{"formula": "ThCr2Si2-type RbCo2Se2", "sg": "I4/mmm", "case": "(101) surface, 11.0 Å film", "xc": "r2SCAN", "mean distance to the nearest neighbour [Å]": 2.606, "distance between the film's outermost nuclei [Å]": 10.33, "shortest distance between two atoms [Å]": 2.342}
{"formula": "ScPo(11-20) surface", "sg": "P6_3/mmc", "case": "8.0 Å slab", "xc": "r2SCAN", "mean distance to the nearest neighbour [Å]": 2.909, "distance between the film's outermost nuclei [Å]": 6.661, "shortest distance between two atoms [Å]": 2.835}
{"formula": "delafossite SmCuO2(11-20) surface", "case": "3.6 Å slab", "xc": "PBEsol", "mean distance to the nearest neighbour [Å]": 1.872, "distance between the film's outermost nuclei [Å]": 1.716, "shortest distance between two atoms [Å]": 1.767}
{"formula": "SrTe3", "sg": "P-421m", "case": "(100) surface, 11.6 Å film", "xc": "PBEsol", "mean distance to the nearest neighbour [Å]": 3.092, "distance between the film's outermost nuclei [Å]": 11.00, "shortest distance between two atoms [Å]": 2.972}